Within DFT-PBEsol, AuAg2In4 (space group C2/m) is found to have an average distance from the In site to its first coordination shell of 2.953 angstrom.
Within DFT (r2SCAN), In3AlN2As2 (space group Pm) (on the lattice of Ga3AlN2As2) (remark: doubtful: a label or description may not fit the structure that was computed) is found to have an average distance from the In site to its first coordination shell of 2.234 angstrom.